Crystal	Space group	Case	Method	Remark	Result
CuC3NH4I	P-1	-	SOGGA	doubtful: it includes the strain energy of another functional's geometry	energy of formation -0.14 eV/atom
Pd2Cu2Sn	C2/m	(110) facet, film 10.1 angstroms in thickness	r2SCAN+SOC	doubtful	density of states within about 0.2 eV of the Fermi level 0.405 states/eV per atom
CaZn11	I41/amd	Ga substituting for Zn (site 3 of 3), 1 in 22	r2SCAN+D3(BJ)	-	density of states within about 0.4 eV of the Fermi level 0.195 states/eV per atom
Hf3Zn3N	Fd-3m	Pb atom occupying a Hf lattice site, 1 out of 12	r2SCAN meta-GGA	-	substitution energy 3.40 eV